DFT results

| compound | system | functional | remark | result |
|---|---|---|---|---|
| a-Si₂N₂O with coverages of 1.7 nm⁻² for NH₂, 3.4 nm⁻² for OH and 3.4 nm⁻² for NH | etch step (*NH)(*O)SiF2 + HF(g) + H2O(g) → (*NH)SiF3 + *OH + H2O(g) (HF breaking the Si-O back bond, with H2O as the proton's relay; once the site has reacted with 1 HF), at the Si that loses its 1.62 Å bond, starting from F at 1.58 and 1.60 Å, O at 1.62 Å and N at 1.68 Å, 1.18 nm² surface cell | HSE06-D3(BJ)//r2SCAN+rVV10 | its edge-sharing tetrahedra may be unusually reactive; one patch of a glass that a learned potential made; one site of one small amorphous model; the surface is metastable, as it has a lower form | calculated HOMO–LUMO gap of the thin slab after the step (including surface states, any gaseous product removed) 5.21 eV; highest occupied energy level of the slab relative to vacuum after the reaction step and removal of any gaseous product -6.75 eV; lowest unoccupied energy level of the slab relative to vacuum after the reaction step and removal of any gaseous product -1.54 eV |
| α-cristobalite SiO2(101) with 4.9 single silanols per nm² | reaction Sn-O-H* + SiCl4 → Sn-O-SiCl3* + HCl (next cycle's ligand exchange; following O-H* + SnCl4 → O-SnCl3* + HCl and then O-SnCl3* + H2O → O-SnCl2(OH)* + HCl and then O-SnCl2(OH)* + H2O → O-SnCl(OH)2* + HCl and then O-SnCl(OH)2* + H2O → O-Sn(OH)3* + HCl; the grafted Sn is bonded to one O and one OH of the surface), 1.63 nm² cell | r2SCAN+rVV10 | the starting surface has a lower form | calculated thin-slab band gap with surface states for the starting surface 4.95 eV; calculated thin-slab E_g at the TS including surface states 3.39 eV; calculated post-reaction bandgap of the thin slab with surface states included and any volatile product desorbed 4.93 eV |
| H-covered Si(111) with one adatom bound to each topmost Si | etch step (*Si)SiBr3 + HF(g) → *SiH + SiBr3F(g) (HF breaking the last Si-Si back bond), periodic slab with a lateral area of 1.15 nm² | HSE06-D3(BJ)//r2SCAN+rVV10 | its k-points omit Γ, so the gap may be too wide | calculated electronic band gap of the thin slab prior to the step, with surface states included 1.85 eV; highest occupied level of the slab relative to the vacuum level before reaction -5.59 eV; slab LUMO energy vs. vacuum before the reaction step -3.74 eV; calculated HOMO–LUMO gap of the thin slab after the step (including surface states, any gaseous product removed) 1.85 eV; highest occupied energy level of the slab relative to vacuum after the reaction step and removal of any gaseous product -5.29 eV; lowest unoccupied energy level of the slab relative to vacuum after the reaction step and removal of any gaseous product -3.44 eV |
| H-covered Ge(111) with one adatom bound to each topmost Ge | etch step (*Ge)Si(OH)3 + HCl(g) → *GeH + SiCl(OH)3(g) (HCl breaking the last Si-Ge back bond), periodic slab with a lateral area of 1.25 nm² | HSE06-D3(BJ)//r2SCAN+rVV10 | its k-points omit Γ, so the gap may be too wide | calculated electronic band gap of the thin slab prior to the step, with surface states included 1.82 eV; highest occupied level of the slab relative to the vacuum level before reaction -4.78 eV; slab LUMO energy vs. vacuum before the reaction step -2.96 eV; calculated E_g of the thin slab at the TS, surface states included 1.83 eV; calculated HOMO–LUMO gap of the thin slab after the step (including surface states, any gaseous product removed) 1.82 eV; highest occupied energy level of the slab relative to vacuum after the reaction step and removal of any gaseous product -4.87 eV |
| hydroxylated m-HfO₂(1̄11) slab carrying 2.3 terminal OH and 2.3 bridging OH groups per square nanometre | reaction O-ZrCl3* + H2O → O-ZrCl2(OH)* + HCl (co-reactant's ligand exchange; following O-H* + ZrCl4 → O-ZrCl3* + HCl; the grafted Zr is bonded to two O and one OH of the surface), periodic cell with a 1.31 nm² cross section | HSE06-D3(BJ)//r2SCAN+rVV10 | - | calculated thin-slab band gap with surface states for the starting surface 5.79 eV; highest occupied level of the slab relative to the vacuum level before the reaction -8.49 eV; energy of the slab's lowest unoccupied state relative to the vacuum level before reaction -2.70 eV; calculated post-reaction bandgap of the thin slab with surface states included and any volatile product desorbed 5.86 eV; highest occupied level of the slab relative to the vacuum level after the reaction and removal of any gaseous product -7.81 eV; slab LUMO energy relative to vacuum after the reaction step (any gaseous product removed) -1.95 eV |
| otherwise clean GaP(001)-2×4 with mixed dimers | reaction PH3(g) + Cl* → PH2* + HCl(g) (exchange with a surface group; the molecule's H atom bonds to the surface group's Cl atom, and the rest of the molecule stays on the surface) at a surface Ga atom, one P neighbour carrying H, 2.36 nm² slab cell | HSE06-D3(BJ)//r2SCAN+rVV10 | its k-points omit Γ, so the gap may be too wide | calculated thin-slab band gap with surface states for the starting surface 1.93 eV; highest occupied level of the slab relative to the vacuum level before the reaction -5.40 eV; energy of the slab's lowest unoccupied state relative to the vacuum level before reaction -3.47 eV; calculated thin-slab E_g at the TS including surface states 1.87 eV; calculated post-reaction bandgap of the thin slab with surface states included and any volatile product desorbed 1.84 eV; highest occupied level of the slab relative to the vacuum level after the reaction and removal of any gaseous product -5.06 eV |
| slab of Si₀.₅Ge₀.₅(100) with OH and H bonded to the Si and Ge atoms of each dimer, respectively, on alternating sides of the row | etch step (*Ge)2(*GeH)Si(OH) + HF(g) + H2O(g) → (*Ge)(*GeH)SiF(OH) + *GeH + H2O(g) (HF breaking the Si-Ge back bond, with H2O as the proton's relay), fourfold-coordinated Si, initially 1.66 Å from O and 2.39/2.39/2.46 Å from its Ge neighbors, 2.39 Å bond dissociates, 1.22 nm² simulation cell | HSE06-D3(BJ)//r2SCAN+rVV10 | its k-points omit Γ, so the gap may be too wide; one random arrangement of the alloy | calculated electronic band gap of the thin slab prior to the step, with surface states included 1.89 eV; highest occupied level of the slab relative to the vacuum level before reaction -4.99 eV; slab LUMO energy vs. vacuum before the reaction step -3.10 eV; calculated HOMO–LUMO gap of the thin slab after the step (including surface states, any gaseous product removed) 2.00 eV; highest occupied energy level of the slab relative to vacuum after the reaction step and removal of any gaseous product -5.37 eV; lowest unoccupied energy level of the slab relative to vacuum after the reaction step and removal of any gaseous product -3.37 eV |
| hydroxylated α-Al₂O₃ (0001) with a bridging OH density of 15.3 nm⁻² | reaction O-H* + Ta(NtBu)(NMe2)3 → O-Ta(NtBu)(NMe2)2* + HNMe2 (first ligand exchange), periodic cell with a 1.37 nm² cross section | HSE06-D3(BJ)//r2SCAN+rVV10 | - | calculated thin-slab band gap with surface states for the starting surface 5.60 eV; highest occupied level of the slab relative to the vacuum level before the reaction -6.36 eV; energy of the slab's lowest unoccupied state relative to the vacuum level before reaction -0.76 eV; calculated thin-slab E_g at the TS including surface states 4.38 eV |
| strained H:Si(001)-2×1 (ε_∥ = −3.0%) | neutral Bi atom on Si's site, periodic cell with a 2.22 nm² cross section | HSE06-D3(BJ)//r2SCAN+rVV10 | a state is metallic, and so sensitive to the k-mesh; its electronic state is in doubt; its k-points omit Γ, so the gap may be too wide | calculated gap of the thin slab with its surface states, with Bi in the sixth atomic layer 0.06 eV; calculated gap of the thin slab with its surface states (with Bi in the ninth atomic layer) 0.07 eV |
| β-Si₃N₄(0001) (NH₂: 6.0/nm², NH: 6.0/nm²) | reaction N-AlMeCl* + N2H4 → N-AlCl(NHNH2)* + CH4 (co-reactant's ligand exchange; following N-H* + AlMe2Cl → N-AlMeCl* + CH4; the grafted Al is bonded to one N and two NH2 of the surface), periodic cell with a 1.50 nm² cross section | HSE06-D3(BJ)//r2SCAN+rVV10 | - | calculated thin-slab band gap with surface states for the starting surface 4.50 eV; highest occupied level of the slab relative to the vacuum level before the reaction -5.42 eV; energy of the slab's lowest unoccupied state relative to the vacuum level before reaction -0.92 eV; calculated thin-slab E_g at the TS including surface states 4.48 eV; calculated post-reaction bandgap of the thin slab with surface states included and any volatile product desorbed 4.34 eV; highest occupied level of the slab relative to the vacuum level after the reaction and removal of any gaseous product -5.16 eV |
| diamond(100)-(2×1) with 1 H per dimer carbon (2 per dimer) | etch step (*C)2(*CH)CH + HCl(g) → (*C)(*CH)CHCl + *CH (HCl breaking the C-C back bond), periodic slab with a lateral area of 1.01 nm² | HSE06-D3(BJ)//r2SCAN+rVV10 | its k-points omit Γ, so the gap may be too wide | calculated electronic band gap of the thin slab prior to the step, with surface states included 4.62 eV; highest occupied level of the slab relative to the vacuum level before reaction -5.11 eV; slab LUMO energy vs. vacuum before the reaction step -0.49 eV; calculated E_g of the thin slab at the TS, surface states included 3.00 eV; calculated post-reaction thin-slab bandgap (products adsorbed, surface states included) 4.60 eV |
| hexagonal La₂O₃, clean (0001) surface | etch step *LaBr2 + HBr(g) → *LaBr2-Br + H (on 1 O), where Br is shared with La (HBr splitting its H-Br bond; once the site has reacted with 2 HBr), periodic slab with a lateral area of 1.20 nm² | HSE06-D3(BJ)//r2SCAN+rVV10 | the saddle may be that of another motion | calculated E_g of the thin slab at the TS, surface states included 4.98 eV |
| bare Cu2O(111) | reaction TiCl4 → TiCl3* + Cl* (dissociative adsorption), 1.24 nm² cell | HSE06-D3(BJ)//r2SCAN+rVV10 | other bonds change too | calculated electronic gap of the thin slab model with its surface states after reaction and before any product desorbs 1.08 eV |
| fluorinated monoclinic ZrO2(001), with 7.5 bridging F per nm² | etch step HF(g) → F (on 1 Zr) + H (on 1 O) (HF splitting its H-F bond, starting over Zr and O), periodic slab with a lateral area of 1.07 nm² | HSE06-D3(BJ)//r2SCAN+rVV10 | - | calculated electronic band gap of the thin slab prior to the step, with surface states included 5.55 eV; highest occupied level of the slab relative to the vacuum level before reaction -8.92 eV; slab LUMO energy vs. vacuum before the reaction step -3.36 eV; calculated post-reaction thin-slab bandgap (products adsorbed, surface states included) 5.54 eV |
| GaN(10-10), with one F on each top Ga and one H on each top N | etch step *NH + HF(g) → F (on 1 Ga) + *NH-H (HF splitting its H-F bond), 0.99 nm² cell | HSE06-D3(BJ)//r2SCAN+rVV10 | the product has a lower form | calculated post-reaction thin-slab bandgap (products adsorbed, surface states included) 3.86 eV |
| fluorinated bixbyite In2O3(111), with 10.1 F per nm² | etch step *InF3 + *O + HF(g) + H2O(g) → *InF3-F + *O-H + H2O(g) (HF splitting its H-F bond over InF3 and O, with H2O as the proton's relay), at a site with one In that starts bonded to O at 2.09, O at 2.17, O at 2.29, F at 2.11, F at 2.16 and F at 2.24 Å, 1.78 nm² cell | r2SCAN+rVV10 | one edge is a state of the slab's back; the surface has many forms, and lower ones may exist | calculated electronic band gap of the thin slab prior to the step, with surface states included 1.51 eV; calculated E_g of the thin slab at the TS, surface states included 1.54 eV |
| hydroxylated β-Ga2O3(010), with 5.8 terminal OH and 5.8 bridging OH per nm² | reaction O-H* + ZnEt2 → O-ZnEt* + C2H6 (first ligand exchange), 1.37 nm² cell | HSE06-D3(BJ)//r2SCAN+rVV10 | - | calculated thin-slab band gap with surface states for the starting surface 4.62 eV; highest occupied level of the slab relative to the vacuum level before the reaction -7.79 eV; energy of the slab's lowest unoccupied state relative to the vacuum level before reaction -3.17 eV; calculated thin-slab E_g at the TS including surface states 2.79 eV; calculated post-reaction bandgap of the thin slab with surface states included and any volatile product desorbed 3.20 eV; highest occupied level of the slab relative to the vacuum level after the reaction and removal of any gaseous product -6.44 eV |
| H-terminated 4H-SiC(112̄0) | reaction AlCH3(g) + H* → AlH(CH3)* (insertion in a surface bond) at a surface Si atom, periodic cell with a 1.07 nm² cross section | HSE06-D3(BJ)//r2SCAN+rVV10 | its k-points omit Γ, so the gap may be too wide | calculated thin-slab band gap with surface states for the starting surface 4.53 eV; highest occupied level of the slab relative to the vacuum level before the reaction -5.99 eV; energy of the slab's lowest unoccupied state relative to the vacuum level before reaction -1.46 eV; calculated thin-slab E_g at the TS including surface states 2.69 eV; calculated electronic gap of the thin slab model with its surface states after reaction and before any product desorbs 3.89 eV |
| pristine In₀.₅Ga₀.₅As(110) | etch step (*AsH)(*Cl)GaCl2 → the surface without it + GaCl3(g) (GaCl3 leaving; once the site has reacted with 3 HCl), periodic slab with a lateral area of 1.46 nm² | HSE06-D3(BJ)//r2SCAN+rVV10 | its k-points omit Γ, so the gap may be too wide; the alloy is an ordered stand-in | calculated electronic band gap of the thin slab prior to the step, with surface states included 2.06 eV; highest occupied level of the slab relative to the vacuum level before reaction -6.11 eV; slab LUMO energy vs. vacuum before the reaction step -4.06 eV; calculated HOMO–LUMO gap of the thin slab after the step (including surface states, any gaseous product removed) 2.01 eV; highest occupied energy level of the slab relative to vacuum after the reaction step and removal of any gaseous product -5.29 eV; lowest unoccupied energy level of the slab relative to vacuum after the reaction step and removal of any gaseous product -3.27 eV |